First-principles data

* MoSeTe (space group P-6m2, no. 187): rev-vdW-DF2 lattice constant a 3.422 Å, lattice constant c 13.59 Å, density 7.287 g/cm³, mean distance to the nearest neighbour 2.642 Å
* ordered In0.25Ga0.75As0.5Sb0.5 (space group Amm2, no. 38), +4.5% biaxial strain in the (010) plane: DFT-r2SCAN volume 29.1 Å³ per atom
* ordered In0.5Ga0.5P (space group P3m1, no. 156): DFT-PBE volume 23.9 Å³ per atom
* NiSi2 (space group P-3m1): DFT-PBEsol density 5.112 g/cm³, mean distance to the nearest neighbour 2.349 Å, lattice constant a 2.851 Å, lattice constant c 5.300 Å, mean distance from the Si site to its 3 nearest neighbours 2.349 Å [experiment: NiSi2 (C1, Fm-3m): density = 4.859 g/cm³ (X-ray)]
* ordered Al0.6Ga0.4P0.6As0.4 (space group R3m, no. 160): PET-OMat-S (machine-learned potential) volume 21.9 Å³ per atom
* CuCo (space group P-6m2, no. 187), -2.4% biaxial strain in the (11-20) plane: DFT-PBEsol density of states within about 0.2 eV of the Fermi level 1.073 states/eV per atom, mean Fermi velocity 3.026 10⁵ m/s, spin polarisation near the Fermi level -67.21 %, largest spin moment on one atom 1.544 μB, energy relative to the unstrained cell 11.45 meV/atom, mean in-plane stress, positive in tension -6.618 GPa
* ordered In0.5GaAl0.5O3 (space group R3, no. 146), +1% uniaxial strain along [1-100]: DFT-r2SCAN (remark: doubtful) hole mass (harmonic mean over directions) 2.597 m_e
* AgCo4Rh (space group P-6, no. 174), +4.5% biaxial strain in the (10-10) plane, other dimensions held: DFT-PBEsol calculated band gap 0.00 eV
* Hg3Pb2Se5 (space group I-4m2, no. 119): PET-MAD-S 1.6 (machine-learned potential) energy of formation -0.32 eV per atom
* B2NAs (space group P3m1): DFT-PBE volume 9.9 Å³ per atom
* ordered KI0.5Br0.5 (space group P4/mmm, no. 123): DFT-PBE elastic constant C33 35.22 GPa, elastic constant C44 1.80 GPa
* Nb3P (space group I-42m, no. 121): DFT-r2SCAN density of states within about 0.4 eV of the Fermi level 0.782 states/eV per atom
* gaspéite (nickelous carbonate), +1% biaxial strain in the (0001) plane: WC calculated band gap 1.52 eV
* ordered ScSbSe0.5S1.5Te, sheet: RPBE (remark: doubtful) electron affinity 4.47 eV
* CdSnSSe (space group Pm, no. 6), +1.5% biaxial strain in the (001) plane: rev-vdW-DF2 density of states within about 0.2 eV of the Fermi level 0.064 states/eV per atom, energy relative to the unstrained cell 1.365 meV/atom, mean in-plane stress, positive in tension 0.662 GPa
* Bi2Mg2Eu (space group P-3m1, no. 164): DFT-PBEsol density of states within about 0.2 eV of the Fermi level 0.853 states/eV per atom, spin polarisation near the Fermi level 98.27 %, largest spin moment on one atom 6.635 μB
* cristobalite-type aluminium orthophosphate (space group I-4, no. 82): HSE06@PBE calculated smallest direct gap 7.462 eV
* TaNbW2Si8 (space group Cmmm), Cmmm order with 100% unlike pairs: DFT-PBE density of states within about 0.4 eV of the Fermi level 0.253 states/eV per atom
* lonsdaleite (C) (space group P63/mmc), -2% biaxial strain in the (0001) plane: LCBOP (force field) lowest optical phonon at the zone centre (negative if imaginary) 719.8 cm⁻¹
* MnPt2Fe (space group Pmmm, no. 47), -1% uniaxial strain along [010]: DFT-PBEsol longest distance from Pt to its first shell of neighbours 2.759 Å, mean transverse strain 0.376 %
* Al2SrSi2 (space group P-3m1, no. 164): DFT-r2SCAN calculated band gap 0.00 eV
* diarsenic tritelluride, sheet, +4.8% biaxial strain in its plane: PBE+D3(BJ) electron affinity 4.75 eV
* Ga2CO (space group R-3m, no. 166): DFT-PBEsol energy of formation -0.21 eV per atom
* ordered ZnGeSe1.5Te1.5 (space group Cm, no. 8), on the lattice of Zn2Si2Se3Te3: RPBE+D3 (remark: doubtful) density of states within about 0.2 eV of the Fermi level 0.428 states/eV per atom